* one Ru adatom on strained W(110) (εxx = εyy = +1.5%): r2SCAN+rVV10 (remark: this method missed its lab check on metal adatoms) adatom adsorption energy, E_ads = E(slab+atom) − E(slab) − E(atom) -6.736 eV
* single Cu adatom on a pseudomorphic Rh overlayer two atomic layers thick on Cu(111): RPBE (remark: the same calculation in r2SCAN+rVV10 missed its lab check on metal adatoms; the adatom is partly embedded, or the surface buckles under it; probably depends on the cell's size; the added element's arrangement is assumed) adatom adsorption energy, E_ads = E(slab+atom) − E(slab) − E(atom) -2.601 eV
* a single Ru adatom on Ru(0001) with Mn in a quarter of its top layer: GGA-PBEsol (remark: the same calculation in r2SCAN+rVV10 missed its lab check on metal adatoms; the added element's arrangement is assumed) adatom adsorption energy, E_ads = E(slab+atom) − E(slab) − E(atom) -6.397 eV
* lone Co adatom on 1.5% biaxially compressed Mo(110): r2SCAN+rVV10 (remark: this method missed its lab check on metal adatoms; functionals disagree on its spin) adatom adsorption energy, E_ads = E(slab+atom) − E(slab) − E(atom) -4.217 eV